Calculated properties

compound & symmetry & system & functional & remark & formation energy [eV] \\
\hline
Nb3Mo13 & Pm-3m & neutral Mo vacancy (site 1 of 4), 32-atom cell, Mo-rich & vdW-DF2 & doubtful: it includes the strain energy of another functional's geometry & 2.5 \\
Ni3In2Bi & No. 187 & neutral Ni-on-Bi antisite, 36-atom cell, from the pure elements & r2SCAN & - & 0.7 \\
Hf3ZrIn3 & No. 176 & neutral Zr interstitial, 28-atom cell, from the pure elements & PBEsol & - & 3.9 \\
InGaSTe & No. 6 & neutral In vacancy (next to 1 In and 3 Te), 32-atom cell, from the pure elements & PBEsol & - & 2.2 \\